Simulation summary

The complex formed by Cu at the Zn position and Li at the Zn position (Cu_{Zn}–Li_{Zn}) in ZnO (zinc monoxide) (charge -1, spin 1/2, about Cs symmetry, nucleus: O with 1 Cu at 1.86 Å, 2 Zn at 1.94 Å and 1 Li at 2.03 Å, 1.86 Å from the atom with the most spin) was studied in DFT-HSE06, where its ¹⁷O principal hyperfine coupling constant (smallest in magnitude) equals -13.5 MHz, its ¹⁷O HFC principal value Aii (second largest in magnitude) equals -13.6 MHz, its ¹⁷O HFC principal value Aii (greatest in magnitude) equals -72.9 MHz and its core spin-polarisation contribution to A_iso(¹⁷O) equals 15.9 MHz.
Within DFT-HSE06, the complex formed by N at the O position and Y at the Ge position (N_{O}–Y_{Ge}) in alpha-quartz germanium(IV) oxide (charge 0, spin 1, about C1 symmetry, nucleus: O with 1 Ge at 1.71 Å and 1 Y at 2.09 Å, 2.82 Å from the atom with the most spin) is found to have a ¹⁷O principal hyperfine coupling constant (smallest in magnitude) of -4.32 MHz, a ¹⁷O HFC principal value Aii (second largest in magnitude) of -4.51 MHz, a ¹⁷O HFC principal value Aii (greatest in magnitude) of -12.8 MHz and a core spin-polarisation contribution to A_iso(¹⁷O) of 2.16 MHz.
The complex formed by an O self-interstitial and an O self-interstitial (O_{i}–O_{i}) in o-hafnium(IV) oxide (No. 29) (charge -1, spin 1/2, about C1 symmetry, nucleus: O with 1 O at 2.01 Å and 3 Hf at 2.05 to 2.29 Å, part of the defect, 2.01 Å from the atom with the most spin) was studied in DFT-HSE06 (remark: this charge is never the stable one; the electron may be partly the host's own), where its ¹⁷O principal hyperfine coupling constant (smallest in magnitude) equals -25.8 MHz, its ¹⁷O HFC principal value Aii (second largest in magnitude) equals -26.3 MHz, its ¹⁷O HFC principal value Aii (greatest in magnitude) equals -210 MHz and its core spin-polarisation contribution to A_iso(¹⁷O) equals 52.1 MHz.
Within DFT-HSE06, the complex formed by La at the Zr position and an O monovacancy (La_{Zr}–V_{O}) in tetragonal ZrSiO4 (zirconium(IV) silicate) (No. 141) (charge -2, spin 1/2, about Cs symmetry, nucleus: O with 1 Si at 1.72 Å and 2 Zr at 2.08 to 2.21 Å, 4.37 Å from the atom with the most spin, mean of 2 alike) is found to have a ¹⁷O principal hyperfine coupling constant (smallest in magnitude) of -19.5 MHz, a ¹⁷O HFC principal value Aii (second largest in magnitude) of -19.9 MHz, a ¹⁷O HFC principal value Aii (greatest in magnitude) of -25.3 MHz and a core spin-polarisation contribution to A_iso(¹⁷O) of 0.87 MHz.
F on O's site next to Sr on Hf's site in HfZrO4 (Pc) (polar orthorhombic phase, Hf and Zr in alternate (001) planes, charge 0, spin 1/2, on the O site with 2 Hf and 1 Zr at a mean 2.11 Å, about C1 symmetry, nucleus: O with 2 Hf at 2.05 to 2.13 Å and 1 Zr at 2.17 Å, 2.71 Å from the atom with the most spin) was studied in DFT-HSE06 (remark: this charge is never the stable one; the defect's images may have set the spin's place), where its ¹⁷O principal hyperfine coupling constant (smallest in magnitude) equals 0.10 MHz, its ¹⁷O HFC principal value Aii (second largest in magnitude) equals 0.26 MHz, its ¹⁷O HFC principal value Aii (greatest in magnitude) equals -15.3 MHz and its core spin-polarisation contribution to A_iso(¹⁷O) equals 4.26 MHz.
The complex formed by Si at the Zr position and Ta at the Zr position (Si_{Zr}–Ta_{Zr}) in monoclinic zirconium(IV) oxide (charge 0, spin 1/2, about C1 symmetry, nucleus: O with 1 Si at 1.69 Å and 2 Zr at 2.13 to 2.18 Å, 1.69 Å from the atom with the most spin) was studied in DFT-HSE06 (remark: this charge is never the stable one), where its ¹⁷O principal hyperfine coupling constant (smallest in magnitude) equals -26.9 MHz, its ¹⁷O HFC principal value Aii (second largest in magnitude) equals -27.5 MHz, its ¹⁷O HFC principal value Aii (greatest in magnitude) equals -52.8 MHz and its core spin-polarisation contribution to A_iso(¹⁷O) equals 6.24 MHz.
The complex formed by Na at the Mg position and a H interstitial defect (Na_{Mg}–H_{i}) in MgO (magnesium monoxide) (charge -1, spin 1/2, about C3v symmetry, nucleus: O with 1 H at 1.95 Å, 5 Mg at 1.98 to 2.17 Å and 1 Na at 2.30 Å, 1.95 Å from the atom with the most spin, mean of 3 alike) was studied in DFT-HSE06 (remark: this charge is never the stable one), where its ¹⁷O principal hyperfine coupling constant (smallest in magnitude) equals -62.3 MHz, its ¹⁷O HFC principal value Aii (second largest in magnitude) equals -62.3 MHz, its ¹⁷O HFC principal value Aii (greatest in magnitude) equals -117 MHz and its core spin-polarisation contribution to A_iso(¹⁷O) equals 14.3 MHz.
Within DFT-HSE06, Sb at the Hf position (Sb_{Hf}) in zircon-type hafnium(IV) silicate (charge -2, spin 1/2, about D2d symmetry, nucleus: O with 1 Si at 1.61 Å, 1 Hf at 2.13 Å and 1 Sb at 2.25 Å, 2.25 Å from the atom with the most spin, mean of 4 alike) (remark: this charge is never the stable one) is found to have a ¹⁷O principal hyperfine coupling constant (smallest in magnitude) of -5.02 MHz, a ¹⁷O HFC principal value Aii (second largest in magnitude) of -5.13 MHz, a ¹⁷O HFC principal value Aii (greatest in magnitude) of -8.09 MHz and a core spin-polarisation contribution to A_iso(¹⁷O) of 0.17 MHz.